tetradymite-type Sb2SeTe2, (11-20) plane strained biaxially by -3%, remaining dimensions unchanged by SCAN+rVV10 => ΔE vs. the undeformed cell 15.55 meV per atom, average in-plane stress (tensile positive) -2.903 GPa
MgTi2O4 (space group Fd-3m), -3.6% biaxial strain in the (111) plane by PET-OMat-S (machine-learned potential) => ΔE vs. the undeformed cell 22.35 meV per atom, average in-plane stress (tensile positive) -9.049 GPa
rhombohedral In2Al5As4Sb3 (space group #160), uniaxial strain ∥ [0001]: +1.5% by r2SCAN => ΔE vs. the undeformed cell 2.087 meV per atom, uniaxial stress σ (positive in tension) 1.633 GPa
rhombohedral Na3Ag3As2 (space group #166), uniaxial strain ∥ [1-100]: +1.2% by r2SCAN => ΔE vs. the undeformed cell 0.249 meV per atom, uniaxial stress σ (positive in tension) 0.345 GPa